Computed values

r2SCAN meta-GGA run on hexagonal Sn2Ni3Y in P-62m, 119Sn Mössbauer spectroscopy finished: average isomer shift relative to CaSnO3 or SnO2 = 1.55 mm/s
r2SCAN+rVV10 run on monoclinic Ba2SiAs2 in P2_1/c finished: per-atom electron population of the occupied Ba(5p) states = 6.0, barycentre of the filled part of the Ba 5p band referenced to the valence band edge Ev = -13.57 eV, per-atom electron population of the occupied Si(3p) states = 2.9, per-atom electron population of the occupied As(4s) states = 1.7, barycentre of the filled part of the As 4s band referenced to the valence band edge Ev = -10.23 eV, per-atom electron population of the occupied As(4p) states = 4.5
r2SCAN+rVV10 run on monoclinic Hf3Te4 in C2/m finished: avg. Im ε_inter for λ from 800 to 2500 nm = 22
r2SCAN+U run on triclinic Mo2ZnO4 in P-1 finished: effective mass of electrons along the crystallographic c axis = 2.3 mₑ, electron m* at 10° relative to the a axis = 16 mₑ
r2SCAN meta-GGA run on orthorhombic Au5Ag in Amm2 finished: 400–700 nm absorption cross section per volume of a sphere in water in the small-particle limit = 32 μm²/μm³, 700–1350 nm absorption cross section per volume of a sphere in water in the small-particle limit = 0.97 μm²/μm³
r2SCAN meta-GGA run on CaYPt2 in Pmn21 finished: plasma frequency ωp = 3.47 eV, Fermi-surface rms average of vF = 5.50 ×10⁵ m/s, ρλ = 23.3 ×10⁻¹⁶ Ω m², smallest principal plasma frequency = 3.43 eV, ħω_p (max) = 3.51 eV, ρ0λ along the best axis = 22.5 ×10⁻¹⁶ Ω m²
r2SCAN+rVV10 run on monoclinic UInCsTe3 in P2_1/m finished: U magnetic moment = 2.46 μ_B
r2SCAN meta-GGA run on cubic GaFe4Y in F-43m finished: distance between nearest iron atoms = 2.51 Å, shortest Fe–Ga bond length = 2.95 Å, shortest Y–Fe bond length = 2.95 Å
HSE06 hybrid DFT run on tetragonal PbAg2BaF8 in I-4 finished: theoretical bandgap = 1.99 eV
r2SCAN meta-GGA run on tetragonal Al21Pd8 in I4_1/a finished: per-atom electron population of the occupied Pd(4d) states = 9.3, normalized first moment of the occupied Pd 4d projected density of states about EF = -4.78 eV, per-atom electron population of the occupied Al(3p) states = 2.1, normalized first moment of the occupied Al 3p projected density of states about EF = -4.31 eV
r2SCAN+rVV10 run on orthorhombic CH5N5O in Fdd2 finished: hole eff. mass (c direction) = 3.7 mₑ, effective hole mass parallel to a = 4.5 mₑ
r2SCAN meta-GGA run on tetragonal Al12PdCa2 in P4/nbm finished: DOS at EF = 0.30 per eV per atom
r2SCAN+rVV10 run on orthorhombic MnRa2As2 in Ibam finished: shortest Mn–As bond length = 2.61 Å, shortest Ra–Mn bond length = 3.42 Å
r2SCAN+U run on trigonal MoAl2Ba3O8 in P-3m1 finished: electron effective mass in the ab plane = 3.4 mₑ
r2SCAN meta-GGA run on SrNiCuIn in R3m finished: R(450 nm) = 49 %, R(550 nm) = 46 %, R(633 nm) = 55 %, R(650 nm) = 55 %
r2SCAN meta-GGA run on tetragonal CoCr2B2 in P4/mbm finished: modulus of elasticity in shear = 179 GPa, Young modulus = 436 GPa, transverse contraction ratio = 0.21, crystallographic density Dx = 6.84 g cm⁻³, bulk modulus under hydrostatic loading = 253 GPa, elastic anisotropy index Aᵁ = 0.52
r2SCAN+U+rVV10 run on monoclinic RuCu5Br12 in C2/m finished: average Bader charge of Cu = 0.76 e, average Bader charge of Ru = 0.92 e, average Bader charge of Br = -0.39 e
r2SCAN+rVV10 run on Na4BaP2 in R-3m finished: average Bader charge of Na = 0.77 e, average Bader charge of Ba = 1.29 e, average Bader charge of P = -2.18 e
r2SCAN meta-GGA run on Ni5ZnS in P4/mmm finished: imaginary dielectric function ε2 (interband only) at 0.5 eV = 32, imaginary dielectric function ε2 (interband only) at 0.75 eV = 74, imaginary dielectric function ε2 (interband only) at 1 eV = 79, imaginary dielectric function ε2 (interband only) at 1.25 eV = 59, imaginary dielectric function ε2 (interband only) at 1.5 eV = 39, imaginary dielectric function ε2 (interband only) at 2 eV = 20
r2SCAN meta-GGA run on triclinic Co3La5 in P-1 (remark: metallic, and in good metals electrons carry most of the heat) finished: bulk modulus divided by modulus of rigidity = 3.09, longitudinal wave velocity = 2.80 km s⁻¹, transverse sound velocity = 1.33 km s⁻¹, mean sound speed = 1.49 km s⁻¹, Debye temperature = 149 K, minimum lattice contribution to the thermal conductivity = 0.34 W/m-K
r2SCAN meta-GGA run on orthorhombic Ni2Sr3As3 in Cmcm finished: imaginary dielectric function ε2 (interband only) at 3 eV = 7.3, imaginary dielectric function ε2 (interband only) at 5 eV = 7.1
r2SCAN+rVV10 run on monoclinic GaLaSrS4 in P2_1/m finished: electron mass 10° off the [10−1] direction = 0.52 mₑ, effective electron mass in the b direction = 0.65 mₑ, effective mass of electrons at an angle of 22° to the normal of the (100) plane = 0.73 mₑ
r2SCAN meta-GGA run on orthorhombic CuHo2B8O16 in Pbam finished: Cu site magnetic moment without 4f moments = 0.71 μ_B
r2SCAN meta-GGA run on tetragonal Pt2ZrScCa in I-4m2 finished: E_form = -0.99 eV per atom